Calculated properties

Task: estimate the mBEEF result for the (11$\bar{2}$0) surface plane of AsCaCu (P$\bar{6}$m2) (10.2-Å-thick slab).
Answer: electron affinity (EA) 3.73 eV

Task: estimate the DFT (r2SCAN) result for the (100) surface of Ca2Al3 (Fdd2) (7.6 Å film).
Answer: work function φ 3.04 eV

Q: What does HISS+SOC give for the (100) surface plane of Be$_{4}$CdTe$_{5}$ (I$\bar{4}$m2) (8.1-Å-thick slab)?
A: The E$_{vac}$ − E$_{VBM}$ is 5.50 eV.

Q: What does DFT-PBEsol give for the (110) surface of FeNi5 (P4/mmm) (10.4 Å film)?
A: The mean nearest-neighbour (NN) spacing is 2.422 Å, the distance between the top and bottom atomic planes of the slab is 8.766 Å and the minimum atomic pair distance r$_{min}$ is 2.400 Å.

Q: What does DFT-PBEsol give for a Zn-on-Ni substitution in Heusler GeLiNi$_{2}$ (Fm$\bar{3}$m) (substituted fraction x = 1/16)?
A: The substitution energy E$_{sub}$ is 0.61 eV.

Task: estimate the DFT-PBEsol result for a Pt-on-W substitution in tungsten digermanide (I4/mmm) (substituted fraction x = 1/9).
Answer: substitution energy E$_{sub}$ 0.84 eV

Task: estimate the DFT (r2SCAN) result for the (111) surface plane of vacancy-ordered double perovskite caesium zirconium chloride (12.0-Å-thick slab).
Answer: surface formation energy 0.08 J/m^2

Q: What does DFT (r2SCAN) give for Co substituting for Pt (next to 4 Pt and 8 Ti) in Ti5Pt3 (Cmmm) (1 in 12)?
A: The cell length a is 7.809 Å, the lattice constant b is 8.242 Å, the c is 3.890 Å, the mean dopant-site bond length (CN = 12) is 2.742 Å and the lattice volume change on a per-atom basis is -0.767 %.

Q: What does hybrid DFT (HSE06) give for the (010) surface of InGaP2 (Cm) (4.0 Å film)?
A: The E$_{vac}$ − E$_{VBM}$ is 5.93 eV.

Task: estimate the DFT-PBEsol result for Mg$_{3}$Y$_{2}$ (P4/mmm).
Answer: formation energy from the elements -0.08 eV/atom

Q: What does r²SCAN+rVV10 give for the neutral Kr interstitial in CsIO$_{6}$Pd (P312) (27-site supercell, all Δμ = 0 relative to the elemental phases) (remark: doubtful: it includes the strain energy of another functional's geometry)?
A: The formation enthalpy is 0.77 eV.

Task: estimate the DFT (r2SCAN) result for the (010) surface of SnGe3Se3Te (Cm) (6.1 Å film).
Answer: surface formation energy 0.34 J/m^2

Task: estimate the DFT-PBEsol result for a neutral Rb vacancy defect in O$_{8}$Rb (C2/m) (36-atom host supercell).
Answer: greatest distance moved by any host atom 0.252 Å

Q: What does DFT-PBEsol give for Ga$_{6}$Ni$_{5}$ (Immm)?
A: The θ$_{D}$ from the mean sound velocity is 377.4 K.

Q: What does DFT-PBEsol give for a Pb-on-Ge substitution (next to 1 Al and 3 Ge) in AlGeP (P3m1) (substituted fraction x = 1/8)?
A: The theoretical occupied-unoccupied gap is 0.081 eV.

Q: What does HSEsol give for the (010) surface of MgInBr3 (Pnma) (3.9 Å film)?
A: The electron affinity (EA) is 2.47 eV.

Q: What does DD-r²SCANH give for Ba$_{4}$Se$_{3}$Te (Pmmm)?
A: The theoretical bandgap energy is 3.12 eV.

Q: What does DFT (r2SCAN) give for Au$_{2}$BaLaSn$_{2}$ (P$\bar{3}$m1)?
A: The V/N is 28.9 Å3/atom.

Task: estimate the hybrid DFT (HSE06) result for a Pb-on-Cu substitution in AgCdCuSiTe$_{4}$ (I$\bar{4}$) (dopant: Pb, 12.5%) (remark: doubtful: the k-mesh, or the interpolation on it, may be too coarse).
Answer: theoretical largest energy gap near the Fermi level 1.060 eV

Q: What does r²SCAN+D4+SOC give for a neutral Se vacancy defect (next to 1 Cd, 2 Hg and 1 Zn) in CdHgSe$_{4}$Zn$_{2}$ (Pm) (32-site supercell, all Δμ = 0 relative to the elemental phases) (remark: doubtful: it includes the strain energy of another functional's geometry)?
A: The formation enthalpy is 1.56 eV.

Q: What does TM give for the (110) surface plane of Ba$_{3}$Ca (P4/mmm) (10.1-Å-thick slab)?
A: The DOS within ~0.2 eV of E$_{F}$ is 1.645 states/eV per atom.

Q: What does DFT (r2SCAN) give for Ti2Te (I4/mmm)?
A: The cell length a is 3.536 Å, the c is 8.754 Å, the calculated density is 6.777 g cm⁻³, the mean nearest-neighbour (NN) spacing is 2.889 Å and the minimum atomic pair distance r$_{min}$ is 2.884 Å.

Task: estimate the hybrid DFT (HSE06) result for Hg$_{2}$SSe$_{5}$Zn$_{4}$ (Cm).
Answer: theoretical bandgap energy 1.38 eV

Task: estimate the r²SCAN+SOC result for AgAlY (P$\bar{6}$2m).
Answer: DOS within ~0.2 eV of E$_{F}$ 0.568 states/eV per atom

Q: What does DFT-PBEsol give for the (101) surface plane of Hf$_{4}$MoPd (P4/mmm) (9.4-Å-thick slab)?
A: The DOS within ~0.2 eV of E$_{F}$ is 1.240 states/eV per atom.

Task: estimate the DFT (LDA) result for S_Mo^0 (next to 1 S, 1 Se and 4 Te) in ordered MoS0.5Se0.5Te (Pm, #6) (36 atoms per supercell, pure elements as reference) (remark: doubtful: it includes the strain energy of another functional's geometry).
Answer: formation enthalpy 3.79 eV

Task: estimate the HISS result for CsGa$_{12}$H$_{12}$K$_{11}$ (C2/m) (pair in the middle configuration) (remark: doubtful: it includes the strain energy of another functional's geometry).
Answer: defect–defect interaction energy (negative if attractive) -0.019 eV

Q: What does hybrid DFT (HSE06) give for Sc4N2O3 (C2/m)?
A: The average distance from Sc to its 3 nearest neighbors is 2.086 Å.

Q: What does DFT (r2SCAN) give for the (010) surface of HfZrVN3 (Imm2) (8.9 Å film)?
A: The DOS within ~0.2 eV of E$_{F}$ is 0.234 states/eV per atom and the maximum atom-resolved spin moment is 2.007 μ_B.

Q: What does BLYP give for a (110) surface slab of Cu$_{2}$LaSbSn (t$_{film}$ ≈ 9 Å, surface ∥ parent {100}_tet)?
A: The DOS within ~0.2 eV of E$_{F}$ is 0.421 states/eV per atom.

Q: What does DFT (r2SCAN) give for Ag$_{7}$Au$_{3}$ (P$\bar{1}$)?
A: The DOS within ~0.4 eV of E$_{F}$ is 0.233 states/eV per atom.

Task: estimate the WC result for the (110) surface plane of Al$_{4}$CoCu$_{3}$ (P4/mmm) (6.2-Å-thick slab).
Answer: net magnetic moment μ 0.04 μ_B/atom